- monoclinic Cr₃Te₄: DFT-r2SCAN magnetization M 1.43 μ_B/atom; vs measured: saturation moment per atom = 0.986 μB (monoclinic)
- In2TiTe3 (P21/m): rev-vdW-DF2 formation energy -0.44 eV per atom
- CoSn2 (I4/mcm): DFT-PBEsol formation energy -0.12 eV per atom
- orthorhombic CaCdTi₄O₈ (calcium cadmium titanium oxide) (#38): r2SCAN+D3(BJ) electronic DOS in a window of about ±0.4 eV centered on the Fermi energy 0.407 states/eV per atom